Computed values

Within HSE06, CSi3 (R3m) is found to have a calculated band gap of 0.0 eV.
Within r²SCAN+D4, Cl6 Rb1 Sr1 Tl1 (P312, trigonal) (keeping the CsSrTlCl6 lattice) (remark: without LO-TO splitting) is found to have a highest zone-center phonon of 235 cm⁻¹.
As3 I4 P1 Te4 (P3m1, trigonal) (uniaxially strained by +2.4% along [1-100]) was studied in ωB97X, where its calculated smallest direct gap equals 4.793 eV.
Al2 As4 Ga3 Sb1 (R3m, rhombohedral) (keeping the Ga3Al2P4Sb lattice) was studied in HSE06, where its calculated smallest direct gap equals 1.091 eV.
Rb2HI (P4/mmm) was studied in PBEsol, where its calculated band gap equals 2.8 eV.
Cd1 Se3 Zn2 (P31m, trigonal) (keeping the CdZn2S3 lattice) was studied in r2SCAN, where its mean distance to the nearest neighbour equals 2.370 Å and its mean distance from the Se site to its 4 nearest neighbours equals 2.408 Å.
Cd1 Mg2 S4 Zn1 (P3m1, trigonal) was studied in PBEsol, where its lowest optical phonon at the zone centre (negative if imaginary) equals 38.44 cm⁻¹, its mean electronic relative permittivity equals 5.070, its mean lattice thermal conductivity at 300 K equals 8.432 W/(m K), its lattice thermal conductivity across the c axis at 300 K equals 10.21 W/(m K), its lattice thermal conductivity along the c axis at 300 K equals 4.876 W/(m K) and its mean lattice thermal conductivity at 300 K with a single isotope of each element equals 8.706 W/(m K).
Al3 As1 In1 P3 (P3m1, trigonal) was studied in MACE-MPA-0 (machine-learned potential) (remark: without LO-TO splitting), where its highest zone-center phonon equals 432 cm⁻¹.